Calculated properties

According to r2SCAN+D3(BJ), a nanosheet of ReW2S6 (Cm) (number of layers: 2) has a cleaving energy of 0.49 J/m². At the BEEF-vdW level, Pt5Pd3Zr4Mg4 (Cm) shows an enthalpy of formation of -0.81 eV atom⁻¹.